monoclinic Li4HfRuO6 [C2] by r²SCAN → E_coh with spin-orbit coupling 5.29 eV atom⁻¹
Rb5TaS4F2 [Amm2] by r²SCAN+rVV10 → E_coh with spin-orbit coupling 4.07 eV atom⁻¹
monoclinic C3H8Cl4N2O2W [P21/c] by r²SCAN+rVV10 → E_coh with spin-orbit coupling 4.20 eV atom⁻¹
trigonal Na2Li2OsO6 [P-31m] by r²SCAN → E_coh with spin-orbit coupling 4.35 eV atom⁻¹
C14H18Cl2N2Pt [P21/c] by r²SCAN+rVV10 → E_coh with spin-orbit coupling 4.70 eV atom⁻¹
monoclinic HfTaO3N [P21] by r²SCAN → E_coh with spin-orbit coupling 7.41 eV atom⁻¹
monoclinic CaPtH2F8 [C2/m] by r²SCAN+rVV10 → E_coh with spin-orbit coupling 3.88 eV atom⁻¹
monoclinic MgTa2(P2O7)3 [P21/c] by r²SCAN → E_coh with spin-orbit coupling 5.84 eV atom⁻¹
monoclinic KOsCl6 [C2/c] by r²SCAN+rVV10 → E_coh with spin-orbit coupling 3.24 eV atom⁻¹
monoclinic Rb8Pt3O8 [C2/m] by r²SCAN+rVV10 → E_coh with spin-orbit coupling 3.57 eV atom⁻¹
monoclinic AlTaS4 [P2/m] by r²SCAN+rVV10 → E_coh with spin-orbit coupling 5.08 eV atom⁻¹
Na3Ca2TaS6 [C2/m] by r²SCAN → E_coh with spin-orbit coupling 4.41 eV atom⁻¹
trigonal ZnPtIrO6 [P-31c] by r²SCAN → E_coh with spin-orbit coupling 4.17 eV atom⁻¹
Na6IrO6 [R-3] by r²SCAN → E_coh with spin-orbit coupling 3.75 eV atom⁻¹
C7H8Cl2Pt [C2/c] by r²SCAN+rVV10 → E_coh with spin-orbit coupling 4.58 eV atom⁻¹
monoclinic K2Ca2IrO6 [C2/m] by r²SCAN → E_coh with spin-orbit coupling 4.66 eV atom⁻¹
monoclinic Pt2TiS6 [C2/m] by r²SCAN+rVV10 → E_coh with spin-orbit coupling 4.57 eV atom⁻¹
monoclinic Na2Li2PtO4 [C2/m] by r²SCAN → E_coh with spin-orbit coupling 3.92 eV atom⁻¹
hexagonal tungsten(VI) oxide [P63cm] by r²SCAN → E_coh with spin-orbit coupling 6.32 eV atom⁻¹ [measured: WO3 (P21/c): cohesive energy = 2439.8 kJ/mol, or 6.3217 eV per atom (atomisation enthalpy at 298 K)]
rhombohedral platinum(IV) sulfide [R-3m] by r²SCAN+rVV10 → E_coh with spin-orbit coupling 4.31 eV atom⁻¹ [measured: PtS2 (P-3m1): cohesive energy = 4.25 eV per atom (heats of formation)]
monoclinic K4Ta2O7 [C2/m] by r²SCAN → E_coh with spin-orbit coupling 5.50 eV atom⁻¹
Li4AlOsO6 [C2] by r²SCAN → E_coh with spin-orbit coupling 5.09 eV atom⁻¹
tetragonal Na4IrO5 [I4] by r²SCAN → E_coh with spin-orbit coupling 3.89 eV atom⁻¹
rhombohedral K3Sc3HfS8 [R-3m] by r²SCAN → E_coh with spin-orbit coupling 4.95 eV atom⁻¹